{"formula": "HfO2:(Sc,W) in the polar Pca2₁ phase, on 6.25% and 3.12% of cation sites respectively", "case": "mechanically free, single SQS configuration Hf29Sc2WO64, uniform polarization flip, spacer layers turn polar and polar layers turn into spacers", "xc": "r2SCAN", "remark": "not checked against measurements", "energy of the reversed state relative to the start, with the dopants left in place [meV per formula unit]": 1.6, "spontaneous polarization (half the charge switched along c) [μC/cm²]": 51.7}
{"formula": "oxygen interstitial (O_i) in amorphous In-Zn oxide with In:Zn = 5:1", "case": "site whose q = 0 relaxed structure is a peroxide, In–O distances 2.13 and 2.21 Å to one O and 2.14, 2.33 and 2.63 Å to its partner", "xc": "r2SCAN", "remark": "a learned potential made the glass; not checked against measurements, and a related check on crystals missed; the RPA puts such levels lower in energy; one site in one model; includes a lasting rearrangement of the glass", "transition level below conduction band (0/-2) [eV]": 0.21}
{"formula": "hydroxylated (101) face of α-cristobalite SiO2 with 4.9 OH nm⁻² present as single silanols", "case": "band of the O-H stretch of OH bonded to Ru and Si (one mode per cell) at the reacting site before the step O-Ru(C5H5)* + H2O → O-Ru(OH)* + CpH (earlier: RuCp2 binds at O-H and loses Cp as CpH), cell covering 1.6 square nanometres", "xc": "PBEsol", "remark": "such values missed their lab check in r2SCAN+rVV10", "harmonic wavenumber [cm-1]": 3694}
{"formula": "amorphous Ga-Zn-O with Ga:Zn = 2:1", "case": "O atom (bonded to 2 Ga and 1 Zn; 3.05 Å from the defect) at an O vacancy (charge +2; the missing O was bonded to 2 Ga and 1 Zn; nearest metals Zn at 2.6 Å, Zn at 3.0 Å, Ga at 3.1 Å, Ga at 3.2 Å and Ga at 3.6 Å)", "xc": "r2SCAN", "remark": "such values missed their lab check; a learned potential made the glass", "quadrupole coupling C_Q of ¹⁷O [MHz]": 4.87, "field-gradient asymmetry η": 0.35}
{"formula": "HfSiO4", "sg": "I41/amd", "case": "La on Hf's site next to interstitial H, charge +2, spin 1, about C1 symmetry, nucleus: O with 1 Si at 1.64 Å and 1 Hf at 2.07 Å, 6.67 Å from the atom with the most spin", "xc": "PBEsol on HSE06 geometries", "remark": "the defect's images may have set the spin's place", "isotropic ¹⁷O hyperfine coupling a [MHz]": -19.8, "axial ¹⁷O hyperfine coupling b (A∥ = a + 2b) [MHz]": -34.1, "quadrupole coupling eQVzz/h of ¹⁷O [MHz]": -6.16, "net spin on the atom (in its Voronoi cell) [electrons]": 0.427}
{"formula": "amorphous In-Ga-O with In:Ga = 3:1", "case": "O atom (bonded to 3 In at 2.07 to 2.12 Å), sample 6, generated by quenching, no defect introduced", "xc": "HSE06 on r²SCAN geometries", "remark": "such values missed their lab check; a learned potential made the glass", "quadrupole coupling C_Q of ¹⁷O [MHz]": 4.54}
{"formula": "perovskite-type PbTiO3 in which zirconium replaces 2 of the titanium atoms in 8 formula units", "case": "monodomain at 0 K and constant strain, one unstressed quasi-random configuration, SG P4mm, pseudocubic lattice parameters a ≤ b ≤ c", "xc": "LDA", "remark": "the same calculation in r2SCAN+rVV10 missed its lab check; functionals give different forms of the perovskite cell; the cell is polar, so this may be a frozen ferroelectric's response", "permittivity between fields of ±1 MV/cm (along b)": 151, "polarization induced by 1 MV/cm (along b) [μC/cm²]": 13.28, "energy density stored at 1 MV/cm (along b) [J/cm³]": 6.42}
{"formula": "HfZrO4", "sg": "Pc", "case": "complex formed by an O vacancy and a Zr vacancy, O site, 2 Hf + 2 Zr neighbours at a mean 2.19 Å, net moment 0 μB at charge +2 and 1 μB at charge +1, metastable form at charge +1", "xc": "r2SCAN", "remark": "a lower electronic state was found; such values missed their lab check", "relaxation energy (charge +2, from the geometry of charge +1) [eV]": 1.50}
{"formula": "RuCl4* → RuCl3* + Cl* on Ru(0001) with 5.9 × 10¹⁴ Cl atoms/cm² present beforehand", "case": "1.02 nm² of surface per periodic cell", "xc": "RPBE//rev-vdW-DF2", "remark": "an adsorbed state may be short-lived; the barrier may be too high, as the path starts above the reactants' lowest state; only an estimate, as no saddle converged", "activation barrier from the adsorbed reactant [eV]": 0.73}
{"formula": "4H-SiC (space group P6₃mc) with 1.56% of the C atoms replaced by Cd (7.6×10²⁰ cm⁻³)", "case": "periodically repeated neutral dopants, h site coordinated by 4 Si, r2SCAN lattice constants of the pristine host, site symmetry 3m, no SOC", "xc": "TASK on r²SCAN geometries", "remark": "not checked against measurements", "calculated mean energy of the majority-spin Cd p level in the gap (above the valence band edge) [eV]": 1.75, "calculated bottom of the majority-spin Cd p level in the gap (above the valence band edge) [eV]": 1.52, "calculated top of the majority-spin Cd p level in the gap (above the valence band edge) [eV]": 2.04, "filling of the majority-spin Cd p level in the gap [%]": 100, "share on Cd of the majority-spin Cd p level in the gap [%]": 30}
{"formula": "BaF2(s)", "sg": "Fm-3m", "case": "etch reaction BaF2(s) + TMEDA(g) → BaF2(TMEDA)(g) (TMEDA = tetramethylethylenediamine)", "xc": "rev-vdW-DF2//r²SCAN+rVV10", "remark": "only r2SCAN+rVV10 has a lab check's verdict", "overall reaction energy per atom removed [eV]": 2.54}
{"formula": "the gas-phase protolysis Ru(CH3)Cp(CO)2 + HCOOH → Ru(HCOO)(CH3)(CO)2 + CpH", "xc": "ωB97X-D3(BJ)", "Ru-O distance (new bond in the first product) [Å]": 2.15, "Ru-O Mayer bond order (new bond in the first product)": 0.77, "Hirshfeld charge on the Ru in the first product [e]": 0.44, "H-C distance (new bond in the second product) [Å]": 1.11, "H-C Mayer bond order (new bond in the second product)": 0.92}
{"formula": "α-Al2O3", "case": "complex formed by C incorporated on the Al sublattice and La incorporated on the Al sublattice, charge +1, C1 symmetry, atom: the defect's C, with 3 O as neighbours", "xc": "r2SCAN", "single-atom (Einstein) wavenumber (stiffest axis, with all other atoms held) [cm-1]": 1266, "single-atom (Einstein) wavenumber (middle axis, with all other atoms held) [cm-1]": 1231, "single-atom (Einstein) wavenumber (softest axis, with all other atoms held) [cm-1]": 718}
{"formula": "amorphous In-Zn-O with In:Zn = 2:1", "case": "In atom (bonded to 5 O and 1 H; to 6 O without the defect; 2.26 Å from the defect) at an O vacancy holding one H (charge -1; as H on metal; the missing O was bonded to 3 In and 1 Zn; nearest metals In at 1.8 Å, In at 2.3 Å, Zn at 2.7 Å, In at 3.7 Å and In at 3.8 Å)", "xc": "r2SCAN", "remark": "such values missed their lab check, which had only other elements; a learned potential made the glass; it may ionize in a larger cell; metals trap two of the electrons, and in HSE06 such forms are almost never as stable as charge +1", "quadrupole coupling C_Q of ¹¹⁵In [MHz]": 239, "field-gradient asymmetry η": 0.81}
{"formula": "(111)Si/Si3N4 structure", "case": "Si atom (bonded to 4 N at 1.66 to 1.82 Å; 2.3 Å from the defect's centre; 4.6 Å into the amorphous Si3N4 from the interface) at interstitial H (charge +1; 3.3 Å into the amorphous Si3N4 from the interface) in a stack", "xc": "HSE06 ΔSCF", "remark": "atoms' shifts narrowly missed their lab check; one small model of the interface; the frozen core made Si's shifts 12% too large in test molecules", "core-level Si 2p binding-energy shift (relative to the same atom without the defect) [eV]": 1.13}
{"formula": "In-Ga-Zn oxide (amorphous, 10:1:1 metal atomic ratio)", "case": "In atom (bonded to 6 O; 3.31 Å from the defect) at an O vacancy with one H 3.1 Å away (charge -1; as H on metal; the missing O was bonded to 4 In; the metals nearest to the vacant site are In at 1.7 Å, In at 1.9 Å, In at 2.2 Å, In at 3.1 Å and In at 3.7 Å)", "xc": "HSE06 on r²SCAN geometries", "remark": "such values missed their lab check, which had only other elements; a learned potential made the glass; it may ionize in a larger cell; metals trap two of the electrons, and in HSE06 such forms are almost never as stable as charge +1", "quadrupole coupling C_Q of ¹¹⁵In [MHz]": 163}
{"formula": "Hf(N(CH3)2)4(NH2) adsorbed at the Hf/N termination of HfN(100)", "xc": "rev-vdW-DF2", "remark": "this method missed its lab check", "formation energy (against Hf(s), CH4(g), NH3(g) and H2(g)) [eV]": 0.80}
{"formula": "reaction of [MoO(OH)3(H2O)] with C3H4O4 in water to give [MoO(C3H2O4)(OH)(H2O)2] and H2O", "case": "ligand, in any protonation state: malonate", "xc": "r²SCAN-D4/SMD//B3LYP-D4 with no outer waters", "remark": "not checked against measurements, and ωB97M-V/SMD's mean absolute error on binding constants is 9.3 log units", "log10 of the equilibrium constant at 25 °C": 4.4}
{"formula": "bare θ-TaN(0001), ending in Ta", "case": "ordered monolayer of the phosphonic acid C4H11O3P (R-PO(OH)2 → RPO3H* + ½ H2, R = butyl), molecular coverage 3.84 nm⁻², 2 per periodic cell", "xc": "rev-vdW-DF2", "remark": "not checked against measurements; the uncoated surface has a lower, rebuilt form; a head's P has sunk onto the metal, so it's no plain phosphonate; a proton has passed between the heads, so the equation gives their average form", "reaction energy per molecule (from the uncoated surface and the gas, negative if favourable) [eV]": -3.60, "reaction energy per area (from the uncoated surface and the gas, negative if favourable) [eV/nm²]": -13.8}
{"formula": "solid C4H10BCl3O (SMILES CC[O+](CC)[B-](Cl)(Cl)Cl)", "case": "molecular crystal, space group Pbcn, 8 formula units per primitive cell", "xc": "rev-vdW-DF2", "remark": "this method missed its lab check on differences between like compounds", "change in zero-point energy on sublimation [kJ/mol]": -2.6}
{"formula": "monoclinic HfO2(001) slab contacted on both sides by TiN(111)", "case": "added O atom (bonded to 1 Hf at 1.97 Å and 3 Ti at 2.01 to 2.09 Å; 0.9 Å outside the electrode's outer plane) at interstitial O (0.9 Å outside the electrode's outer plane) in a stack", "xc": "LAK ΔSCF on r²SCAN geometries", "remark": "atoms' shifts narrowly missed their lab check; one small model of the interface; the oxide's binding energies are probably too high", "core-level O 1s binding energy (from the Fermi level, calibrated to one measured line) [eV]": 531.19}
{"formula": "copper (110) (clean starting surface, added hydrogen coverage 1.4 nm⁻²)", "case": "recoil ejection of CuH from the surface, kick along the outward normal to the group CuH as a whole with ligands that it shared with its neighbours, which has 7 Cu-Cu and 2 H-Cu bonds to the surface and whose Cu lies 0.51 Å below the highest atom, 0.72 nm² cell at 0 K", "xc": "r2SCAN", "remark": "this method missed its lab check on differences between elements' cohesive energies", "frozen-atom removal energy (to take neutral CuH far away with every atom frozen) [eV]": 4.29}
{"formula": "Ge DB (three Ge back bonds) with the DB atom replaced by N near the GeO2/Ge(001) interface", "case": "d_int = 1.5 Å (in Ge, from interface #2)", "xc": "HISS", "remark": "one site in one model; one charge is only metastable; the same calculation in HSE06 missed its lab check", "transition level above valence band of Ge (0/-1) [eV]": 1.06, "transition level above valence band of Ge (-1/-2) [eV]": 1.21}
{"formula": "In-site-doped InP (F-43m) with 6.1×10²⁰ Hg atoms per cm³ (3.12% of that sublattice)", "case": "periodically arranged neutral impurities, cell dimensions from r2SCAN+rVV10 for the undoped crystal, no spin-orbit interaction", "xc": "HSE06 on r²SCAN geometries", "remark": "not checked against measurements", "band velocity relative to the undoped band's (corrected for the array's band folding, at the Fermi surface)": 1, "spectral weight kept by the unfolded band (at the Fermi surface) [%]": 87, "share of the band on Hg (at the Fermi surface) [%]": 4.5, "share of the band on the replaced atom before doping (at the Fermi surface) [%]": 0.8}
{"formula": "wurtzite AlN", "sg": "P63mc", "case": "Fe on Al's site, charge +1, spin 2, about C3v symmetry, nucleus: N with 1 Fe at 1.89 Å and 3 Al at 1.95 Å, 1.89 Å from the atom with the most spin", "xc": "HSE06", "net p spin on the atom (in its PAW sphere) [electrons]": -0.143}
{"formula": "ZrO2 in the polar orthorhombic phase (space group Pca2_1, No. 29) with uncompensated V_O on 1.56% of O sites", "case": "epitaxially matched to polar-phase (001) at +2% in-plane biaxial strain, oriented to minimize its own energy, Zr32O63 cell", "xc": "r²SCAN+rVV10", "volume per cation site [Å³]": 34.67, "mean in-plane stress (positive if tensile) [GPa]": 6.5}
{"formula": "Pt at the Σ3 (111)[1-10] symmetric tilt grain boundary of bcc Mo", "case": "areal solute density 1/0.69 nm⁻²", "xc": "r2SCAN", "remark": "not checked against measurements", "free-surface segregation energy from a substitutional site in bulk Mo (negative if bound) (solute at its most stable site on either fracture surface) [eV]": -1.36}
{"formula": "bare m-HfO2(-111) surface", "case": "W atom (in F5W; bonded to 5 F, and to 2 O of the surface) of the adsorbed product of the step WF6 → WF5* + F*, 0.76 nm⁻² coverage", "xc": "HSE06 ΔSCF on r²SCAN+rVV10 geometries", "remark": "not checked against measurements; the product may have lower forms; less sure, as electrons probably drifted into a level that the hole pulls down; less sure for a transition metal in a compound", "core-level W 4f7/2 binding-energy shift (relative to W bonded to 6 F in gaseous WF6) [eV]": -3.43}
{"formula": "GaN(10-10), initially unterminated, after 1.0 N/nm² were exchanged for 3 Br each", "case": "reaction N(surface) + 3/2 Br2(g) → 3 Br(surface) + 1/2 N2(g), simulation cell with a 0.99 nm² cross-section parallel to the surface", "xc": "HSE06//r²SCAN+rVV10", "remark": "not checked against measurements", "mean reaction energy (from zero up to this coverage) [eV]": -4.78}
{"formula": "CdTe", "case": "complex formed by Ag incorporated on the Cd sublattice and P incorporated on the Te sublattice, defect charge of +2", "xc": "r2SCAN", "remark": "such values missed their lab check, which had only other elements", "initial-state Te 3d binding-energy shift from the perfect crystal (mean over 2 atoms 4.9 Å from the defect's centre) [eV]": 0.60, "initial-state Te 3d binding-energy shift from the perfect crystal (mean over 2 atoms 5.0 Å from the defect's centre) [eV]": 0.55, "initial-state Cd 3d binding-energy shift from the perfect crystal (mean over 2 atoms 5.1 Å from the defect's centre) [eV]": 0.37, "initial-state Te 3d binding-energy shift from the perfect crystal (one atom 5.8 Å from the defect's centre) [eV]": 0.39, "initial-state Cd 3d binding-energy shift from the perfect crystal (one atom 5.8 Å from the defect's centre) [eV]": 0.32}
{"formula": "CH3CH2OH/Pt(111)", "xc": "r²SCAN+rVV10//rev-vdW-DF2", "remark": "the same calculation in rev-vdW-DF2 missed its lab check", "adsorption energy (negative if bound) [eV]": -0.87, "formation energy (against CH4(g), H2O(g) and H2(g)) [eV]": 0.97}
{"formula": "elementary step SiHCl3* → SiCl3* + H* on NiSi2(111) (Si termination) with CO pre-adsorbed at 7.8 per nm²", "case": "1.15 nm² of surface per periodic cell", "xc": "rev-vdW-DF2", "remark": "this method missed its lab check on clean surfaces' barriers; the layer has a lower arrangement that the search missed; counts from the reactant's rearranged layer; the top may be too high, as its layer is in a higher form than the reactant's; the layer is metastable; only an estimate, as no saddle converged", "energy of the transition state relative to the gas-phase reactant [eV]": 1.31}